Calculated properties

compound & symmetry & method & computed band gap [eV] \\
\hline
NiRuGa2 & No. 225 & r2SCAN & 0.00 \\